We ran BEEF-vdW on CN2Ta2V4 in C2, No. 5 (remark: doubtful: it includes the strain energy of another functional's geometry) and found that its ΔE_f is -0.74 eV per atom.